H/Ag(111) with 1.2 H atoms nm⁻² adsorbed on the originally clean surface, 0.86 nm² surface cell by r2SCAN+rVV10 → back-bond scission count per cell 0